formula & space group & case & theory & remark & result \\
\hline
Pt$_{4}$Cu$_{3}$Sn intermetallic & #139 & (100) facet, 8.0 Å thick layer & DFT (r2SCAN) & doubtful & density of states N(E) averaged over approximately E$_{F}$ ± 0.2 eV 0.445 states/eV per atom \\
Pb4Cd2TeSe5 & C2 & - & hybrid DFT (HSE06) & - & enthalpy of formation -0.56 eV atom⁻¹ \\
BaSr2FeO5 & Immm & (010) surface, 11.7 Å film & DFT (r2SCAN) & - & E$_{surf}$ 1.13 J/m² \\
ordered In$_{0.2}$Ga$_{0.8}$As$_{0.4}$Sb$_{0.6}$ & #119 & (100) facet, 6.4 Å thick layer & TM & doubtful: it includes the strain energy of another functional's geometry & E$_{surf}$ 0.59 J/m² \\